DFT results

## tetragonal AlBaCdGa2 [I-4m2]
optPBE-vdW results
density of states N(E) averaged over approximately E_F ± 0.2 eV: 0.329 states/eV per atom